Crystal	System	Theory	Remark	Result
In at the Σ7 (321)[-111] symmetric tilt grain boundary in bcc Mo	substituting on the most compressed Mo site, one solute atom per 0.93 nm²	DFT-r2SCAN	this method missed its lab check	segregation energy relative to a substitutional site in bulk Mo (negative = favorable segregation) -0.35 eV
Sb at the Mo(110)/TiN(111) coincidence interface with Ti-terminated TiN	one solute per 0.98 nm² of interface, lattice-matched at 14:13 surface cells with a 0.8° twist, mismatch strain of 0.2% and -2.7% taken up by TiN	RPBE	not checked against measurements; an idealized interface, with no sites tried inside the TiN	minimum segregation energy over all sites, relative to a substitutional site in bulk Mo (negative if bound) -0.90 eV